Calculated properties

| compound | space group | theory | remark | result |
|---|---|---|---|---|
| Al4InAs4Sb | I-4m2 | PET-OMat-S (machine-learned potential) | - | lowest zone-centre optic mode frequency (negative when imaginary) 52.25 cm-1 |
| KSnH | P21/m | vdW-DF | - | hole eff. mass (directional harmonic avg.) 0.364 m_0 |
| SnLu2Se | R-3m | r2SCAN | - | E_f -1.3 eV atom⁻¹ |
| GaScY6N8 | P2/m | r2SCAN+rVV10 | doubtful | electron effective mass m* 0.25 m_0 |